We ran RPBE on Cu-for-Al substitution at the Σ9 (221)[1-10] STGB of CsCl-type RuAl (one solute atom per 0.80 nm²) (remark: not checked against measurements) and found that its min E_seg vs. substitutional solute in bulk RuAl (E_seg < 0: segregation favored) is -0.39 eV.